Computed values

1. Fe₃Ni₃Pt (I4mm): HSE06 density of states N(E) averaged over approximately E_F ± 0.2 eV 0.313 states/eV per atom, spin polarization near the Fermi level -31.94 %, largest atomic spin magnetic moment 3.397 Bohr magnetons
2. ZnInGa (C2/m), (001) surface, 11.9 Å film: PET-OMAD-S (machine-learned potential) surface energy σ 0.76 J m-2
3. CrF₃O (P4₁), neutral O vacancy (VO), 40 atoms/cell: PBEsol M_tot per cell 10 Bohr magnetons, largest atomic spin magnetic moment 2.251 Bohr magnetons
4. AsSe₃Tl₃ (R3m), neutral As vacancy (VAs), 28 atoms/cell: PBEsol (remark: doubtful) M_tot per cell 0.303 Bohr magnetons, largest atomic spin magnetic moment 0.039 Bohr magnetons